First-principles data

Q: What does DFT-PBEsol give for a (100) slab of Sn5SSe4 (I4/mmm) (4.2 Å thin film)?
A: The electron affinity is 3.69 eV.

Task: estimate the DFT-PBEsol result for a (010) slab of PbN3Br (Pnma) (6.3 Å thin film).
Answer: electron affinity 3.75 eV

Task: estimate the HISS result for the (100) surface of Li2SrAsH (Cmcm) (4.2 Å film).
Answer: electron affinity 1.80 eV

Task: estimate the DFT-PBEsol result for the (100) surface of Cd5SeTe4 (I-4m2) (6.8 Å film).
Answer: electron affinity 3.96 eV

Task: estimate the N12-SX result for the (100) surface of HgZn2S3 (Imm2) (3.9 Å film).
Answer: electron affinity 3.19 eV

Task: estimate the r²SCAN+rVV10 result for a (110) slab of Li-aegirine (LiFeSi2O6) (C2/c) (12.6 Å thin film) (remark: not the ground state).
Answer: electron affinity 5.48 eV

Task: estimate the DFT-r2SCAN result for the (100) surface of KAg2VO4 (I-42m) (14.5 Å film).
Answer: electron affinity 4.02 eV

Task: estimate the HSEsol result for a (10-10) slab of CdCo2F6 (P-31m) (13.4 Å thin film).
Answer: electron affinity 3.44 eV

Q: What does DFT-r2SCAN give for a (010) slab of α-Rb2Te (Pnma) (11.0 Å thin film)?
A: The electron affinity is 1.32 eV.
In experiments on Rb2Te (phase not stated), the electron affinity is 0.5 eV.

Q: What does DFT-r2SCAN give for a (001) slab of TiVO4 (P21/m) (17.9 Å thin film)?
A: The electron affinity is 4.26 eV.

Task: estimate the DFT-HSE06 result for a (110) slab of Cu2HgGeSe2Te2 (Fmm2) (8.9 Å thin film).
Answer: electron affinity 4.77 eV

Q: What does BLYP give for a (110) slab of CsSnSb (C2/m) (8.4 Å thin film)?
A: The electron affinity is 2.89 eV.